Crystal  Symmetry  System  Functional  Remark  Result
CaZn$_{2}$AlSi  I$\bar{4}$m2  (100) surface plane, film thickness 4.0 Å  rev-vdW-DF2  doubtful  density of states N(E) averaged over approximately E$_{F}$ ± 0.2 eV 0.661 states/eV per atom
Pd3Ni4  R3m  (11-20) surface, 3.9 Å film  GGA-PBEsol  -  density of states N(E) averaged over approximately E$_{F}$ ± 0.2 eV 1.771 states/eV per atom; spin polarisation near the Fermi level -71.96 %; maximum site-projected spin moment 0.970 μB
LaCo2As2  I4/mmm  (101) surface, 7.5 Å film  optB86b-vdW  -  density of states N(E) averaged over approximately E$_{F}$ ± 0.2 eV 0.743 states/eV per atom; maximum site-projected spin moment 0.000 μB
LaYInGa  P4mm  (110) surface plane, film thickness 13.0 Å  optPBE-vdW  -  density of states N(E) averaged over approximately E$_{F}$ ± 0.2 eV 0.809 states/eV per atom